Crystal	Space group	Method	Density of states within about 0.4 eV of the Fermi level [states/eV per atom]	Spin polarisation near the Fermi level [%]	Largest spin moment on one atom [μB]
Co4Fe6NiPt	C2/m	r2SCAN meta-GGA	0.670	-59.16	3.136